Calculations on orthorhombic Sn3PbSe2Te2 (Fmm2) with GGA-PBEsol yield an E_f of -0.35 eV/atom. With GAM, we obtain for triclinic Ag4TeSeS6 (P1) an E_f of -0.01 eV/atom.